Computed values

| Crystal | Case | Method | Remark | Result |
|---|---|---|---|---|
| gas-phase reaction RhCl(cod) + H2 → RhH(cod) + HCl | cod: 1,5-cyclooctadiene | ωB97M(2)//PBE0-D3(BJ) | not checked against measurements | ΔH(298 K) of reaction 131.6 kJ mol⁻¹ |
| the gas-phase reaction TiCp(OMe)3 + H2 → TiCpH(OMe)2 + MeOH | - | ωB97M(2)//PBE0-D3(BJ) | not checked against measurements | ΔH(298 K) of reaction 113.4 kJ mol⁻¹ |
| gas-phase reaction BEt3 + H2S → BEt2(SH) + C2H6 | - | r²SCAN-D4//PBE0-D3(BJ) | not checked against measurements | ΔH(298 K) of reaction -88.1 kJ mol⁻¹ |
| gas-phase reaction InCl2(NEtMe) → InCl2(NHMe) + C2H4 | - | CCSD(T)//PBE0-D3(BJ) | not checked against measurements | ΔH(298 K) of reaction 79.2 kJ mol⁻¹ |
| gas-phase ligand exchange Ru(C2H5)Cp(CO)2 + Al(CH3)2Cl → RuCpCl(CO)2 + Al(C2H5)(CH3)2 | - | PW6B95-D3(BJ)//ωB97X-D3(BJ) | not checked against measurements | molar reaction enthalpy ΔrH at T = 298 K 86.5 kJ mol⁻¹ |
| the gas-phase reaction GeMe3(NHiPr) → GeMe3(NH2) + propene | - | PBE0-D3(BJ) | not checked against measurements | ΔH(298 K) of reaction 74.4 kJ mol⁻¹; entropy of reaction at 298 K and 1 bar 181 J/(mol K) |
| gas-phase abstraction Ir(MeCp)(cod) + OH → Ir(cyclo[C(CH2)CHCHCHCH])(cod) + H2O | cod: 1,5-cyclooctadiene | PBE0-D3(BJ)//ωB97X-D3(BJ) | the same calculation in ωB97M-V missed its lab check on transition metals' reaction enthalpies | molar reaction enthalpy ΔrH at T = 298 K -109.3 kJ mol⁻¹ |
| gas-phase reaction Ta(OEt)5 → TaH(OEt)4 + MeCHO | - | ωB97M(2)//PBE0-D3(BJ) | not checked against measurements | ΔH(298 K) of reaction 195.9 kJ mol⁻¹ |
| the gas-phase reaction TiCp(NMe2)3 → TiCpH(NMe2)2 + MeN=CH2 | - | ωB97M-V//PBE0-D3(BJ) | not checked against measurements | ΔH(298 K) of reaction 162.0 kJ mol⁻¹; reaction free energy at 298 K and 1 bar 110 kJ mol⁻¹; reaction free energy at 500 K and 1 bar 74 kJ mol⁻¹; reaction free energy at 700 K and 1 bar 37 kJ mol⁻¹ |
| the gas-phase reaction SiH2(NHtBu)2 + NH3 → SiH(NH2)(NHtBu)2 + H2 | - | r²SCAN-D4//PBE0-D3(BJ) | - | ΔH(298 K) of reaction -58.7 kJ mol⁻¹ |
| gas-phase reaction Bi(NMe2)3 → BiH(NMe2)2 + MeN=CH2 | - | ωB97M(2)//PBE0-D3(BJ) | not checked against measurements | ΔH(298 K) of reaction 101.2 kJ mol⁻¹ |
| gas-phase abstraction from TaCl5 by SiH3 to form TaCl4 and SiH3Cl | - | r²SCAN-D4//ωB97X-D3(BJ) | the same calculation in ωB97M-V missed its lab check on transition metals' reaction enthalpies; strong spin-orbit coupling is left out | molar reaction enthalpy ΔrH at T = 298 K -79.3 kJ mol⁻¹ |
| gas-phase reaction HfI4 + cyclo[OSiH2OSiH2OSiH2] → Hf(OSiH2OSiH2OSiH2I)I3 | second reactant: a molecular model of a siloxane ring of three Si; surface modeled: silica | r²SCAN-D4//ωB97X-D3(BJ) | not checked against measurements; the new group bends back onto the metal, which a surface may not allow; the bond is only partly broken in the product | molar reaction enthalpy ΔrH at T = 298 K -12.8 kJ mol⁻¹ |
| the gas-phase reaction SiF2(CH3)2 → SiF2(CH2)(CH3) + H | - | CCSD(T)//PBE0-D3(BJ) | not checked against measurements | enthalpy change for the reaction at 298 K 426.7 kJ mol⁻¹ |
| oxidative addition Co(CH2CHCH2)(CO)2(g) + HCl(g) → CoH(CH2CHCH2)Cl(CO)2(g) | - | CCSD(T)//ωB97X-D3(BJ) | the same calculation in ωB97M-V missed its lab check on transition metals' reaction enthalpies; a large T1 diagnostic; a species has a lower, rearranged form; the path may end in a higher isomer of the product | molar reaction enthalpy ΔrH at T = 298 K -43.4 kJ mol⁻¹ |
| formation of Nb(SiBrF2)Br4 from NbBr5 and SiF2 via gas-phase insertion | - | PW6B95-D3(BJ)//ωB97X-D3(BJ) | the same calculation in ωB97M-V missed its lab check on transition metals' reaction enthalpies | molar reaction enthalpy ΔrH at T = 298 K -137.2 kJ mol⁻¹ |
| gas-phase reaction CH3CH(CH3)NCHCHNC(CH2)CH3 → CH3C(CH2)NCHCHNC(CH3)CH3 + H | - | optB88-vdW//PBE0-D3(BJ) | not checked against measurements | enthalpy change for the reaction at 298 K 295.6 kJ mol⁻¹ |
| protolytic elimination of HBr from TaBr5 + CH3OH to form Ta(CH3O)Br4 in the gas phase | - | r²SCAN-D4//ωB97X-D3(BJ) | the same calculation in ωB97M-V missed its lab check on transition metals' reaction enthalpies | molar reaction enthalpy ΔrH at T = 298 K -43.2 kJ mol⁻¹ |
| gas-phase reaction ZrCp2(OiPr)2 → ZrCp2H(OiPr) + Me2CO | - | ωB97M(2)//PBE0-D3(BJ) | not checked against measurements | ΔH(298 K) of reaction 179.1 kJ mol⁻¹ |
| gas-phase addition pathway from MoO2Br2 + NH3 to MoO(NH2)(OH)Br2 | - | CCSD(T)//ωB97X-D3(BJ) | not checked against measurements | molar reaction enthalpy ΔrH at T = 298 K 33.5 kJ mol⁻¹ |
| gas-phase reaction SiCl3OC(CH3)(CHC(CH3)(O)) → SiCl3OC(CH3)(CHCO) + CH3 | - | CCSD(T)//PBE0-D3(BJ) | not checked against measurements | enthalpy change for the reaction at 298 K 370.7 kJ mol⁻¹ |
| gas-phase reaction MgEt2 → MgHEt + C2H4 | - | r²SCAN-D4//PBE0-D3(BJ) | not checked against measurements | ΔH(298 K) of reaction 99.9 kJ mol⁻¹ |
| gas-phase reaction AlH2(hfac) → Al(hfac) + H2 | hfac: hexafluoroacetylacetonate | optB88-vdW//PBE0-D3(BJ) | not checked against measurements | enthalpy change for the reaction at 298 K 118.1 kJ mol⁻¹ |
| gas-phase reaction MoOF4 + cyclo[OSiH2OSiH2OSiH2] → MoO(OSiH2OSiH2OSiH2F)F3 | second reactant: a molecular model of a siloxane ring of three Si; surface modeled: silica | PBE0-D3(BJ)//ωB97X-D3(BJ) | not checked against measurements; the new group bends back onto the metal, which a surface may not allow | molar reaction enthalpy ΔrH at T = 298 K -79.6 kJ mol⁻¹ |